Formula	Symmetry	System	Theory	Result	lab value
Al2BP2As	I-4m2, no. 119	Ge substitutional on B, on 1 of 5 sublattice sites	HSEsol	calculated largest gap near EF 1.056 eV; calculated energy separation between the highest filled and lowest empty states 0.000 eV	-
Na16SbSe15	P3m1	-	HISS	calculated largest gap near EF 0.535 eV; calculated energy separation between the highest filled and lowest empty states 0.000 eV; largest atomic spin magnetic moment 0.335 μB	-
SnPtO4	-	neutral O vacancy defect (next to 2 Pt and 1 Sn) in a sheet, supercell size: 36 atoms	DFT-r2SCAN	calculated largest gap near EF 1.573 eV; calculated energy separation between the highest filled and lowest empty states 1.573 eV	-
Au4Hf2ZrSn4	Fmm2, no. 42	Zn substitutional on Sn (site 1 of 2), on 1 of 12 sublattice sites	DD-r2SCANH	calculated largest gap near EF 0.262 eV	-
Hf2ZrS4Se2	P3m1, no. 156	Te substitutional on Se (next to 3 Hf), on 1 of 8 sublattice sites	GW (G0W0@HSE06)	calculated largest gap near EF 1.058 eV; calculated energy separation between the highest filled and lowest empty states 1.058 eV	-
ordered FrCl0.25Br0.75	Pm-3m, no. 221	neutral Br self-interstitial, supercell size: 32 atoms	r2SCAN+D3(BJ)-ATM	calculated largest gap near EF 3.804 eV; calculated energy separation between the highest filled and lowest empty states 0.000 eV	-
gamma-PbGe4O9	-	neutral Ge vacancy defect (site 1 of 3), supercell size: 28 atoms	DFT-HSE06	calculated largest gap near EF 2.572 eV; calculated energy separation between the highest filled and lowest empty states 0.357 eV; cell spin magnetic moment 0.000 μB; largest atomic spin magnetic moment 0.336 μB	-
LiBi3O4At2	C2, no. 5	N substitutional on O, on 1 of 12 sublattice sites	r2SCAN+D3(BJ)-ATM	calculated largest gap near EF 1.488 eV; calculated energy separation between the highest filled and lowest empty states 0.000 eV	-
GaAlB2As4	Amm2, no. 38	Hg substitutional on Ga, on 1 of 4 sublattice sites	DD-RSH-CAM	calculated largest gap near EF 0.390 eV; calculated energy separation between the highest filled and lowest empty states 0.000 eV	-
Li2In2SiS6	Cc	neutral S vacancy (site 6 of 6), 44-atom cell	Hartree-Fock	calculated largest gap near EF 8.783 eV; calculated energy separation between the highest filled and lowest empty states 8.783 eV	undoped Li2In2SiS6 (Cc): band gap = 3.61 eV
RbHgGaF6	P312	neutral He interstitial, 27-atom cell	TM	calculated largest gap near EF 3.338 eV; calculated energy separation between the highest filled and lowest empty states 3.338 eV	-
ilmenite CdSnO3	R-3	-	GW (G0W0@HSE06)	calculated largest gap near EF 2.968 eV; calculated energy separation between the highest filled and lowest empty states 2.968 eV	band gap = 3.07 eV (ilmenite)